At the HSE06+D3(BJ)//r²SCAN+rVV10 level, a 2-atom Au cluster on a free monolayer of MoS2, with one top S in 16 missing (lowest form found, unreacted with the surface) (remark: the same calculation in r2SCAN+rVV10 missed its lab check) shows an average binding energy per atom of the supported cluster, free-atom reference (positive = bound) of 2.73 eV.

According to HSE06+D3(BJ)//r²SCAN+rVV10, a cluster of 4 Sn atoms on adsorbate-free Si(100) in the p(2×2) buckled-dimer reconstruction (minimum-energy configuration found, non-reacted with the surface) (remark: the same calculation in r2SCAN+rVV10 missed its lab check; the program warned about an electronic state; the flat form isn't level) has an average binding energy per atom of the supported cluster, free-atom reference (positive = bound) of 3.82 eV and an energy to split into supported clusters of 2 and 2 atoms of 0.35 eV.

At the DFT-PBEsol level, Nb_4 cluster adsorbed on Ru(0001) (minimum-energy configuration found, non-reacted with the surface) (remark: the same calculation in r2SCAN+rVV10 missed its lab check; the program warned about an electronic state) shows an average binding energy per atom of the supported cluster, free-atom reference (positive = bound) of 7.53 eV.

At the DFT-PBEsol level, a 4-atom Mn cluster on bare monoclinic HfO2(-111) (lowest form found, unreacted with the surface) (remark: the same calculation in r2SCAN+rVV10 missed its lab check; the program warned about an electronic state; its magnetic state differs between methods) shows an average binding energy per atom of the supported cluster, free-atom reference (positive = bound) of 2.42 eV and an energy to split into supported clusters of 2 and 2 atoms of 1.78 eV.